Computed values

According to HSE06 hybrid DFT, ordered Ba0.5Ca0.5S (P63/mmc, #194) has a computed energy band gap of 3.00 eV.
At the HSE06 hybrid DFT level, LaZnGe2Si (I4mm) shows a computed energy band gap of 0.00 eV.
According to DD-r2SCANH, Al2GaInP4 (P-42m, #111) (+2.4% uniaxial strain along [001], other dimensions held) has a computed energy band gap of 2.25 eV.
At the HSE06 hybrid DFT level, TiNbC2 (Pmmn, #59) shows a computed energy band gap of 0.00 eV.
According to BEEF-vdW, BiAg5Ba2Se6 (C2/m, #12) has a computed energy band gap of 1.07 eV.
At the DFT (PBEsol) level, SnPbS2 (R-3m, #166) (+1% biaxial strain in the (0001) plane) shows a computed energy band gap of 0.00 eV. As measured, unstrained SnPbS2 (Pnma) has an optical gap of 1.05 eV.
According to HSE06 hybrid DFT, Ga2AlBAs4 (I-42m) has a computed energy band gap of 1.67 eV.
At the PBE0 level, ZrSnS2Se2 (Imm2) shows a computed energy band gap of 1.34 eV.
According to HSE06 hybrid DFT, In2Bi2SrO7 (R32, #155) has a computed energy band gap of 4.14 eV.
At the r2SCAN+D3(BJ) level, HgCd2SeTeS (C2, #5) shows a computed energy band gap of 0.58 eV.
At the HSE06 hybrid DFT level, AgPd6Pt (Fm-3m, #225) shows a computed energy band gap of 0.00 eV.
At the HSE06 hybrid DFT level, BaCu2HfS4 (I222) (on the lattice of BaCu2HfSe4) shows a computed energy band gap of 2.63 eV.